[PBE0-D3(BJ) on r²SCAN+rVV10 geometries] normal-density SiO2 continuous random network generated by bond switching, one H2 molecule, bottleneck geometry for a single cell: centre to nearest atom of the empty glass 2.53 Å, shortest guest–glass separation H···O 2.58 Å (remark: the same calculation in r2SCAN+rVV10 missed its lab check on average over such films; the glass is a bond-switching model): permeation activation energy EP (maximum along the most favorable pathway through the glass, measured from the free gas) = 0.03 eV, bottleneck energy of the easiest diffusion path through the glass, relative to the most stable site = 0.18 eV